First-principles data

Calculations on an F atom (in F4Hf; bonded to Hf, and to Si of the surface) of reacted HfF4 (turned into ClF4Hf (with Cl from the slab, on Si)) on Cl-covered Si(100)-p(2×1) with all dimers doubly occupied (one Cl per dimer Si) (surface coverage 0.85 nm⁻²) with r²SCAN on r²SCAN+rVV10 geometries (remark: other products may be lower) yield a Bader charge of F (ground state) of -0.87 e, a Bader charge of F (with the core hole, counting its charge) of -0.09 e and an adsorbate's gain of Bader electrons with the core hole (which overstates the charge transfer) of 0.22.

With r²SCAN on r²SCAN+rVV10 geometries, we obtain for an F atom (in F4H2NW; bonded to W; accepting 2 H bonds from O; one of 4 alike) of the adsorbed product of the step O-WF5* + NH3 → O-WF4(NH2)* + HF (earlier: WF6 binds at O-H and loses F as HF) on hydroxylated α-cristobalite SiO2(101) (single silanols, 4.9 OH/nm²) (surface coverage 0.61 nm⁻²) (remark: the product may have lower forms) a Bader charge of F (ground state) of -0.68 e, a Bader charge of F (with the core hole, counting its charge) of 0.01 e, an adsorbate's gain of Bader electrons with the core hole (which overstates the charge transfer) of 0.15 and a range of the initial-state F 1s shifts over the like atoms (highest less lowest) of 0.57 eV.

With r²SCAN on r²SCAN+rVV10 geometries, we obtain for an F atom (in F4H2NW; bonded to W) of the adsorbed product of the step N-WF5* + NH3 → N-WF4(NH2)* + HF (earlier: WF6 binds at N-H and loses F as HF) on β-Si3N4(0001) with 6.0 NH2 and 6.0 NH per nm² (coverage 0.67 per nm²) (remark: the product may have lower forms) a Bader charge of F (ground state) of -0.69 e, a Bader charge of F (with the core hole, counting its charge) of 0.03 e and an adsorbate's gain of Bader electrons with the core hole (which overstates the charge transfer) of 0.34.

With r²SCAN on r²SCAN+rVV10 geometries, we obtain for an F atom (in C4F4; bonded to C; F-C 1.37 Å; one of 2 alike) of reacted hexafluorobutadiene (split into 2 × F (on Al) and C4F4 (on Al and Ni)) on bare NiAl(110) (coverage 1.08 per nm²) (remark: other products may be lower) a Bader charge of F (ground state) of -0.67 e, a Bader charge of F (with the core hole, counting its charge) of 0.00 e, an adsorbate's gain of Bader electrons with the core hole (which overstates the charge transfer) of 0.61 and a range of the initial-state F 1s shifts over the like atoms (highest less lowest) of 0.31 eV.

With r²SCAN on r²SCAN+rVV10 geometries, we obtain for an F atom (bonded to Ir of the surface) of reacted SF4 (split into F3S (on Ir) and F (on Ir)) on bare Ir(111) surface (surface coverage 0.98 nm⁻²) (remark: other products may be lower) a Bader charge of F (ground state) of -0.57 e, a Bader charge of F (with the core hole, counting its charge) of 0.01 e and an adsorbate's gain of Bader electrons with the core hole (which overstates the charge transfer) of 0.47.

Calculations on interstitial F next to interstitial F in 4H-SiC (P63mc) (4H polytype, charge 0, atom: F with 3 Si at 1.84 to 2.06 Å, 1 F at 2.13 Å and 5 C at 2.31 to 2.34 Å, part of the defect) with r2SCAN meta-GGA yield a Bader charge of F (ground state) of -0.94 e.

Calculations on an F atom (in F4W; bonded to W, and to Ru of the surface; one of 2 alike) of the adsorbed product of the step WF5* → WF4* + F* (earlier: WF6 dissociates at its bond to F) on bare Ru(0001) (coverage 0.99 per nm²) with r²SCAN on r²SCAN+rVV10 geometries (remark: the product may have lower forms) yield a Bader charge of F (ground state) of -0.67 e, a Bader charge of F (with the core hole, counting its charge) of -0.03 e, an adsorbate's gain of Bader electrons with the core hole (which overstates the charge transfer) of 0.66 and a range of the initial-state F 1s shifts over the like atoms (highest less lowest) of 0.07 eV.

With r²SCAN on r²SCAN+rVV10 geometries, we obtain for an F atom (bonded to Si; accepting an H bond from O; one of 2 alike) of intact adsorbed SiF2 on hydroxylated α-Al2O3(0001), with 15.3 bridging OH per nm² (coverage 0.73 per nm²) a Bader charge of F (ground state) of -0.87 e, a Bader charge of F (with the core hole, counting its charge) of -0.05 e, an adsorbate's gain of Bader electrons with the core hole (which overstates the charge transfer) of 0.14 and a range of the initial-state F 1s shifts over the like atoms (highest less lowest) of 0.10 eV.

With r²SCAN on r²SCAN+rVV10 geometries, we obtain for an F atom (bonded to Ta of the surface; one of 3 alike) of reacted ClF3 (split into Cl (on Ta) and 3 × F (on Ta)) on bare cubic TaN(100), distorted (coverage 0.65 per nm²) (remark: the thin slab distorts; the surface is metastable, as it has a lower form; other products may be lower) a Bader charge of F (ground state) of -0.68 e, a Bader charge of F (with the core hole, counting its charge) of 0.01 e and an adsorbate's gain of Bader electrons with the core hole (which overstates the charge transfer) of 0.36.

Calculations on an F atom (bonded to Rh of the surface; one of 2 alike) of reacted SF6 (split into F3S (on Rh) and 3 × F (on Rh)) on bare Rh(111) (coverage 1.01 per nm²) with r²SCAN on r²SCAN+rVV10 geometries (remark: other products may be lower) yield a Bader charge of F (ground state) of -0.60 e, a Bader charge of F (with the core hole, counting its charge) of -0.02 e and an adsorbate's gain of Bader electrons with the core hole (which overstates the charge transfer) of 0.54.

Calculations on an F atom (no bond to the surface; accepting an H bond from O) of reacted NF3 (split into FNO (with O from the slab, with no bond to the surface), F (on Ga and Zn) and F (on Ga)) on amorphous InGaZnO4 with a surface OH density of 6.9 nm⁻² (surface coverage 0.86 nm⁻²) with r²SCAN on r²SCAN+rVV10 geometries (remark: one small patch, and a learned potential made the glass; the surface is metastable, as it has a lower form; other products may be lower) yield a Bader charge of F (ground state) of -0.50 e.

Calculations on an F atom (in F5W; bonded to W, and to Mo of the surface; one of 2 alike) of the adsorbed product of the step WF6 → WF5* + F* on p(2×1)-O/Mo(110) (0.5 ML, threefold hollow) (surface coverage 0.89 nm⁻²) with r²SCAN on r²SCAN+rVV10 geometries (remark: the product may have lower forms) yield a Bader charge of F (ground state) of -0.71 e, a Bader charge of F (with the core hole, counting its charge) of -0.06 e and an adsorbate's gain of Bader electrons with the core hole (which overstates the charge transfer) of 0.55.

Calculations on an F atom (bonded to Al of the surface) of reacted CF2 (split into CF (on Al) and F (on Al)) on bare Al(111) surface (surface coverage 0.91 nm⁻²) with r²SCAN on r²SCAN+rVV10 geometries (remark: other products may be lower) yield a Bader charge of F (ground state) of -0.89 e, a Bader charge of F (with the core hole, counting its charge) of -0.08 e and an adsorbate's gain of Bader electrons with the core hole (which overstates the charge transfer) of 0.23.

Calculations on a surface F atom (bonded to Hf, and to Hf of the adsorbate; 0.5 Å below the adsorbate-free surface's top heavy atom; one of 3 alike) beside reacted HfI4 (split into HfI3 (on F) and I (on Hf)) on fluorinated monoclinic HfO2(-111) with a surface F density of 18.3 × 10¹⁴ cm⁻² (surface coverage 0.76 nm⁻²) with r²SCAN on r²SCAN+rVV10 geometries (remark: the surface is metastable, as it has a lower form; other products may be lower) yield a Bader charge of F (ground state) of -0.75 e, a Bader charge of F (with the core hole, counting its charge) of -0.03 e and a range of the initial-state F 1s shifts over the like atoms (highest less lowest) of 0.16 eV.

With r²SCAN on r²SCAN+rVV10 geometries, we obtain for an F atom (bonded to Cl; F-Cl 1.71 Å; one of 2 alike) of gaseous chlorine trifluoride (ClF3) (molecule in vacuo) a Bader charge of F (ground state) of -0.47 e and a Bader charge of F (with the core hole, counting its charge) of 0.11 e.

Calculations on an F atom (bonded to Hf) of intact adsorbed HfF4 on TiN(111), with a full layer of O in the places of the next N, and H on one O in three (coverage 1.08 per nm²) with r²SCAN on r²SCAN+rVV10 geometries (remark: an idealized termination; the hole is probably overscreened in this small cell; a charge-transfer final state, so the main line may lie higher) yield a Bader charge of F (with the core hole, counting its charge) of 0.02 e and an adsorbate's gain of Bader electrons with the core hole (which overstates the charge transfer) of 0.50.